DFT results

[one-shot HSE06 on r2SCAN+rVV10 orbitals and geometries] free-standing (101) slab of tetragonal (P42/nmc) ZrO2 with 6 cation layers, indexed on a 3.6 × 3.6 × 5.2 Å cell, with 2 H2O taken up on each face, doped with 1 Sr for Zr and 1 O vacancy per 45 Å² cell, dopants in the second cation layer (remark: the same calculation in r2SCAN+rVV10 missed its lab check; includes a lasting rearrangement of the host; includes a rearrangement of a face with the dopants in the middle): segregation energy from the film's middle (negative if favorable) = -0.656 eV per Sr
[PBEsol on r2SCAN+rVV10 geometries] free-standing (0001) film of 6 cation layers cut from hexagonal (P-3m1) La2O3, indexed on a 3.9 × 3.9 × 6.1 Å cell, 2×2 cell, bare, 2 Sr for La and 1 O vacancy per 53 Å² cell, dopants in the outermost cation layer (remark: the same calculation in r2SCAN+rVV10 missed its lab check): segregation energy from the film's middle (negative if favorable) = -0.199 eV per Sr
[one-shot HSE06 on r2SCAN+rVV10 orbitals and geometries] freestanding anatase (I41/amd) TiO2 (101) slab with 6 cation layers, 2x1 cell, bare film, Sr-doped at 1 Ti sites with 1 O vacancy, cell area 39 Å², dopants in the 2nd cation layer (remark: the same calculation in r2SCAN+rVV10 missed its lab check): segregation energy from the film's middle (negative if favorable) = -0.835 eV per Sr